First-principles data

According to rev-vdW-DF2, the PtSSe-on-GaS bilayer, AbbA CaB stacked, with the PtSSe layer ordered Se-Pt-S upward (sites lettered from the bottom, anions in capitals, strained to a common lattice) (remark: not checked against measurements; sensitive to the choice of valence shells) has an interlayer sliding energy relative to the AbbA BcA registry of -6.91 meV per unit cell and an interlayer separation measured between the facing planes of atoms of 3.096 Å.